First-principles data

HSE06@PBE run on stishovite (SiO2) (space group P42/mnm), (110) surface, 12.0 Å film finished: ionization potential = 9.4 eV [observed: SiO2 (amorphous): ionisation energy = 9.4 eV]
PBE run on (100) SiGeN2O surface (space group No. 4), 9.7 Å thick film finished: ionization potential = 6.8 eV
LDA run on (010) Si2GeN4 surface (space group No. 11), 7.4 Å thick film finished: ionization potential = 6.1 eV
PBE run on (11-20) ordered Hg0.5Zn0.5S0.75Se0.25 surface (space group No. 156), 4.1 Å thick film finished: ionization potential = 5.8 eV
PBE0@PBE run on (11-20) AlBAs2 surface (space group No. 160), 9.2 Å thick film finished: ionization potential = 5.6 eV
HSE06@PBE run on (001) B1 MgSe surface, 13.6 Å thick film finished: ionization potential = 5.8 eV
PBE run on BSb, Ge substituting for B in a sheet, 1 in 16 finished: ionization potential = 4.6 eV
PBEsol run on open-framework Si (Si24), (001) slab, d_slab = 19.0 Å, hydrogen termination finished: ionization potential = 4.4 eV
r2SCAN run on (010) ordered Bi2S1.5Te1.5 surface (space group No. 8), 6.3 Å thick film (remark: doubtful: the cell's symmetry or starting geometry may have kept it from a lower structure) finished: ionization potential = 5.1 eV
MS2 run on (11-20) InAl2BP4 surface (space group No. 156), 9.4 Å thick film finished: ionization potential = 5.2 eV
PBE+D3(BJ) run on 1T-HfSe2 (space group P-3m1), sheet, 1 layer finished: ionization potential = 5.5 eV
PBE run on lead sulfide (PbS), isolated sheet (remark: doubtful) finished: ionization potential = 6.9 eV
PBE run on wurtzite CuCl (space group P63mc), (10-10) surface, 9.9 Å film (remark: doubtful: the cells may differ in a second way, such as a distortion that only some of them made, so their differences needn't come from the stated change) finished: ionization potential = 5.4 eV
PBEsol+D3(BJ) run on Ga2AlAs3 (space group Imm2), (100) surface, 8.1 Å film finished: ionization potential = 5.1 eV
SCAN run on SnBiSbTe4 (space group No. 160), isolated sheet, 2 monolayers finished: ionization potential = 4.9 eV
PBEsol run on (11-20) ordered Sn0.25Si0.25Ge0.5 surface (space group No. 156), d_slab = 6.2 Å, hydrogen termination finished: ionization potential = 5.0 eV
HSE06@PBE run on AlN (space group P-6m2), sheet, 1 layer finished: ionization potential = 6.2 eV [observed: AlN (P63mc): ionisation energy = 9.5 eV (air-exposed epitaxial film, unchanged after sputter and anneal, synchrotron ARUPS)]
PBE run on Cs2PdC2 (space group P-3m1), (11-20) surface, 5.7 Å film finished: ionization potential = 1.6 eV
PBE+D3(BJ) run on magnesium zinc oxide (Mg2ZnO3) (space group No. 12), (100) slab, 12.8 Å thick film finished: ionization potential = 5.3 eV
rVV10 run on GeBi2Te4 (space group No. 160), isolated sheet, layer count 1 (remark: doubtful) finished: ionization potential = 4.8 eV
HSE06@PBE run on ordered Hf0.5Zr0.5S0.5Se1.5 (space group No. 6), isolated sheet, 2 monolayers finished: ionization potential = 6.1 eV
PBEsol run on (11-20) ordered AlP0.5Sb0.5 surface (space group No. 156), 6.1 Å thick film finished: ionization potential = 5.1 eV
PBE run on (10-10) In3AlGa2P3As3 surface (space group No. 157), 6.2 Å thick film finished: ionization potential = 5.3 eV
PBEsol run on (010) KLaC2O6 surface (space group No. 8), 10.4 Å thick film finished: ionization potential = 6.2 eV